With r²SCAN, we obtain for TiTa2Nb2B6 (Cmmm) a DOS at EF with SOC of 0.18 per eV per atom and a cohesive energy with SOC of 7.24 eV atom⁻¹.

Calculations on PbAuCl6 (C2/m) with r2SCAN+rVV10 yield a DOS at EF with SOC of 0.11 per eV per atom.

Calculations on K4IO6 (R-3c) with r²SCAN yield a DOS at EF with SOC of 0.52 per eV per atom.

Calculations on MnCo2AuN (P4/mmm) with r²SCAN yield a DOS at EF with SOC of 0.48 per eV per atom.

With r²SCAN, we obtain for Yb3InC (Pm-3m) a DOS at EF with SOC of 3.20 per eV per atom.

With r²SCAN, we obtain for NiAuSn2 (P-3m1) a DOS at EF with SOC of 0.47 per eV per atom.

Calculations on Fe5Pt4Au (P4/mmm) with r²SCAN yield a DOS at EF with SOC of 0.59 per eV per atom.

Calculations on CaHfRuO6 (P-31c) with r²SCAN yield a DOS at EF with SOC of 0.47 per eV per atom and a cohesive energy with SOC of 5.84 eV atom⁻¹.

With r²SCAN, we obtain for NiIr2Ge3 (R-3c) a DOS at EF with SOC of 0.40 per eV per atom.

With r²SCAN, we obtain for CeIrGaH (P4/nmm) a DOS at EF with SOC of 0.66 per eV per atom.

With r²SCAN, we obtain for Ti4AuAlN2 (P-6m2) a DOS at EF with SOC of 0.49 per eV per atom.

Calculations on Fe2SbTe3 (Pm) with r²SCAN yield a DOS at EF with SOC of 0.10 per eV per atom.

Calculations on MnNb2Te4 (C2/m) with r²SCAN yield a DOS at EF with SOC of 0.32 per eV per atom.

Calculations on Co6NiPt12 (R-3) with r²SCAN yield a DOS at EF with SOC of 0.94 per eV per atom and a cohesive energy with SOC of 5.04 eV atom⁻¹.

With r²SCAN, we obtain for Cu6Au5Si (Immm) a DOS at EF with SOC of 0.27 per eV per atom.

Calculations on ZrW5Mo6 (Immm) with r²SCAN yield a DOS at EF with SOC of 0.44 per eV per atom.

Calculations on Pd2Au (I4/mmm) with r²SCAN yield a DOS at EF with SOC of 1.13 per eV per atom.

With r²SCAN, we obtain for Cr4RhIr7 (P-1) a DOS at EF with SOC of 0.79 per eV per atom and a cohesive energy with SOC of 5.49 eV atom⁻¹.

With r²SCAN, we obtain for YHfGe4 (Amm2) a DOS at EF with SOC of 0.25 per eV per atom.

Calculations on ScIrB4 (Pbam) with r²SCAN yield a DOS at EF with SOC of 0.22 per eV per atom and a cohesive energy with SOC of 6.49 eV atom⁻¹.

Calculations on UFeAs2 (P4/nmm) with r²SCAN yield a DOS at EF with SOC of 0.21 per eV per atom.

With r²SCAN, we obtain for Rh2TaSi (I4/mmm) a DOS at EF with SOC of 0.59 per eV per atom and a cohesive energy with SOC of 6.32 eV atom⁻¹.

With r2SCAN+rVV10, we obtain for Ba6Te3SI2 (C2/m) a DOS at EF with SOC of 0.36 per eV per atom.

With r²SCAN, we obtain for Hf4C2SbTe (P-6m2) a DOS at EF with SOC of 0.30 per eV per atom.

With r²SCAN, we obtain for copper(II) tantalate (P42/mnm) a DOS at EF with SOC of 0.11 per eV per atom and a cohesive energy with SOC of 6.53 eV atom⁻¹.

Calculations on Rb2VI5Br (Fmm2) with r2SCAN+U+rVV10 yield a DOS at EF with SOC of 0.62 per eV per atom.

Calculations on VRhIr2 (Amm2) with r²SCAN yield a DOS at EF with SOC of 0.42 per eV per atom and a cohesive energy with SOC of 6.19 eV atom⁻¹.

Calculations on Fe2VTe4 (C2/m) with r²SCAN yield a DOS at EF with SOC of 0.47 per eV per atom.

With r²SCAN, we obtain for Pd5Pt2Zn2 (Cc) a DOS at EF with SOC of 0.92 per eV per atom.

Calculations on MgMn2Au9 (P4/mmm) with r²SCAN yield a DOS at EF with SOC of 0.37 per eV per atom.

With r²SCAN, we obtain for YRh4GaSn2 (R-3m) a DOS at EF with SOC of 0.54 per eV per atom.

With r²SCAN, we obtain for VAgAu2 (P4/mmm) a DOS at EF with SOC of 0.42 per eV per atom.